DFT results

| Formula | Space group | Case | Method | Remark | Result | measured |
|---|---|---|---|---|---|---|
| lead magnesium tin telluride PbMgSnTe$_3$ | No. 44 | - | HSE06 | doubtful: it includes the strain energy of another functional's geometry | formation enthalpy -0.54 eV/atom | - |
| intermetallic NiAu$_2$CuSn$_2$ | No. 71 | 8 GPa | r2SCAN | - | DOS near E$_F$ (about ±0.2 eV) 0.375 states/eV per atom | - |
| yttrium indium zirconium telluride Y$_3$In$_3$ZrTe$_8$ | No. 166 | - | PBEsol | without LO-TO splitting | highest optical phonon frequency at Γ 193 1/cm | - |
| aluminum tungsten oxide Al$_2$WO$_6$ | No. 162 | 5 GPa | HSE06+BSE | - | binding energy of the lowest Q = 0 exciton 1.001 eV; E$_X$ (lowest bright state) 3.534 eV; index of refraction n at a wavelength of 589 nm accounting for electron-hole attraction 2.318 | - |
| intermetallic HfNbZn$_6$ | No. 123 | - | PBEsol | - | formation enthalpy -0.18 eV/atom | - |
| Cd$_2$BeS$_2$Te | No. 119 | - | r2SCAN+rVV10 | - | hole effective mass (harmonic mean over directions) 0.470 m_0 | - |
| InGaBi2 | P3m1 | - | PBEsol | - | compression modulus 38 GPa | - |
| aluminum gallium tin iodide AlGaSnI$_6$ | No. 146 | - | r2SCAN | doubtful: it includes the strain energy of another functional's geometry | formation enthalpy -0.78 eV/atom | - |
| Sn$_3$Ge$_2$C | No. 119 | [001] axis strained uniaxially by +1% | optB88-vdW | - | DOS near E$_F$ (about ±0.2 eV) 0.131 states/eV per atom | - |
| intermetallic IrCu$_8$ | No. 139 | [110] axis strained uniaxially by +1.5% | HSE06 | - | DOS near E$_F$ (about ±0.2 eV) 0.288 states/eV per atom; strain-induced change in total energy 0.640 meV/atom; uniaxial stress (+ tensile, − compressive) 1.042 GPa | - |
| Ta3NbW2Mo2 | Pmm2 | - | OFR2 | doubtful: it includes the strain energy of another functional's geometry | formation enthalpy -0.13 eV/atom | - |
| Cs$_2$SnCl$_2$I$_2$ | No. 139 | (100) biaxial strain, ε = -0.8% | HSE06 | - | theoretical E$_g$ 2.12 eV | unstrained Cs2SnCl2I2 (I4/mmm): band gap 2.62 eV |